Task: estimate the DFT (r2SCAN) result for AgIn4F12 (space group I4/mmm).
Answer: EFG tensor eigenvalue Vzz for Ag -1.58 ×10²¹ V/m², η of the EFG at Ag 0.00, EFG tensor eigenvalue Vzz for In -2.59 ×10²¹ V/m², η of the EFG at In 0.92, magnitude of e²qQ/h at the In site 48.3 MHz and highest-frequency In NQR line 7.48 MHz

Q: What does DFT (r2SCAN) give for CaIr2Ga5 (space group Immm)?
A: The EFG tensor eigenvalue Vzz for Ca is 3.55 ×10²¹ V/m², the η of the EFG at Ca is 0.36, the magnitude of e²qQ/h at the Ca site is 3.51 MHz and the highest-frequency Ca NQR line is 0.742 MHz.

Task: estimate the r²SCAN+rVV10 result for BaBi2Sb (space group P4/mmm).
Answer: EFG tensor eigenvalue Vzz for Ba 2.20 ×10²¹ V/m², η of the EFG at Ba 0.00, magnitude of e²qQ/h at the Ba site 12.6 MHz, highest-frequency Ba NQR line 6.28 MHz, EFG tensor eigenvalue Vzz for Bi 57.8 ×10²¹ V/m² and η of the EFG at Bi 0.12

Task: estimate the DFT (r2SCAN) result for Sr2Pt2Ga (space group Immm).
Answer: EFG tensor eigenvalue Vzz for Sr -6.49 ×10²¹ V/m², η of the EFG at Sr 0.49, magnitude of e²qQ/h at the Sr site 47.9 MHz, highest-frequency Sr NQR line 7.82 MHz, EFG tensor eigenvalue Vzz for Ga 8.65 ×10²¹ V/m² and η of the EFG at Ga 0.36

Task: estimate the r²SCAN+rVV10 result for Cs5P2Br2 (space group Cmce).
Answer: EFG tensor eigenvalue Vzz for P -8.68 ×10²¹ V/m², η of the EFG at P 0.19, EFG tensor eigenvalue Vzz for Br 1.04 ×10²¹ V/m², η of the EFG at Br 0.09, magnitude of e²qQ/h at the Br site 7.74 MHz and highest-frequency Br NQR line 3.88 MHz

Task: estimate the r²SCAN+rVV10 result for C3H7N4Cl (space group C2/c).
Answer: EFG tensor eigenvalue Vzz for Cl -1.69 ×10²¹ V/m², η of the EFG at Cl 0.69, magnitude of e²qQ/h at the Cl site 3.34 MHz and highest-frequency Cl NQR line 1.80 MHz

Task: estimate the DFT (r2SCAN) result for L10 NiCu (space group P4/mmm).
Answer: EFG tensor eigenvalue Vzz for Ni -1.82 ×10²¹ V/m², η of the EFG at Ni 0.00, magnitude of e²qQ/h at the Ni site 7.14 MHz, highest-frequency Ni NQR line 3.57 MHz, EFG tensor eigenvalue Vzz for Cu -0.76 ×10²¹ V/m² and η of the EFG at Cu 0.00

Task: estimate the DFT (r2SCAN) result for SrCoAuP (space group P4/nmm).
Answer: EFG tensor eigenvalue Vzz for Sr -6.43 ×10²¹ V/m², η of the EFG at Sr 0.00, magnitude of e²qQ/h at the Sr site 47.5 MHz, highest-frequency Sr NQR line 7.91 MHz, EFG tensor eigenvalue Vzz for Co -2.60 ×10²¹ V/m² and η of the EFG at Co 0.00

Task: estimate the DFT (r2SCAN) result for ScVGe (space group P4/nmm).
Answer: EFG tensor eigenvalue Vzz for Sc -1.58 ×10²¹ V/m², η of the EFG at Sc 0.00, magnitude of e²qQ/h at the Sc site 8.41 MHz, highest-frequency Sc NQR line 1.80 MHz, EFG tensor eigenvalue Vzz for V 1.31 ×10²¹ V/m² and η of the EFG at V 0.00

Task: estimate the r²SCAN+rVV10 result for C6HF3N4 (space group P212121).
Answer: EFG tensor eigenvalue Vzz for H 2.74 ×10²¹ V/m², η of the EFG at H 0.15, magnitude of e²qQ/h at the H site 0.189 MHz and highest-frequency H NQR line 0.149 MHz

Q: What does DFT (r2SCAN) give for Sr2Pt4Al3Ge (space group P-4m2)?
A: The EFG tensor eigenvalue Vzz for Sr is 1.71 ×10²¹ V/m², the η of the EFG at Sr is 0.61, the magnitude of e²qQ/h at the Sr site is 12.6 MHz, the highest-frequency Sr NQR line is 2.03 MHz, the EFG tensor eigenvalue Vzz for Ge is -2.46 ×10²¹ V/m² and the η of the EFG at Ge is 0.00.

Task: estimate the DFT (r2SCAN) result for Rb2KGa3F12 (space group R-3m).
Answer: EFG tensor eigenvalue Vzz for Rb -2.55 ×10²¹ V/m², η of the EFG at Rb 0.00, magnitude of e²qQ/h at the Rb site 8.24 MHz, highest-frequency Rb NQR line 4.12 MHz, EFG tensor eigenvalue Vzz for K 2.34 ×10²¹ V/m² and η of the EFG at K 0.00

Task: estimate the DFT (r2SCAN) result for TlSc(SO4)2 (space group P-3m1).
Answer: EFG tensor eigenvalue Vzz for S -3.39 ×10²¹ V/m², η of the EFG at S 0.00, magnitude of e²qQ/h at the S site 5.68 MHz and highest-frequency S NQR line 2.84 MHz

Q: What does DFT (r2SCAN) give for Ac2GeMoO8 (space group I-4)?
A: The EFG tensor eigenvalue Vzz for Ge is 1.59 ×10²¹ V/m², the η of the EFG at Ge is 0.00, the magnitude of e²qQ/h at the Ge site is 7.52 MHz, the highest-frequency Ge NQR line is 1.25 MHz, the EFG tensor eigenvalue Vzz for Mo is 8.99 ×10²¹ V/m² and the η of the EFG at Mo is 0.00.

Q: What does r²SCAN+U give for K6Co2O5 (space group P42/mnm)?
A: The EFG tensor eigenvalue Vzz for Co is 5.23 ×10²¹ V/m², the η of the EFG at Co is 0.35, the magnitude of e²qQ/h at the Co site is 53.1 MHz and the highest-frequency Co NQR line is 11.2 MHz.

Task: estimate the DFT (r2SCAN) result for RhCuZn2 (space group P4/mmm).
Answer: EFG tensor eigenvalue Vzz for Rh 2.54 ×10²¹ V/m², η of the EFG at Rh 0.00, EFG tensor eigenvalue Vzz for Cu 5.64 ×10²¹ V/m², η of the EFG at Cu 0.00, magnitude of e²qQ/h at the Cu site 30.0 MHz and highest-frequency Cu NQR line 15.0 MHz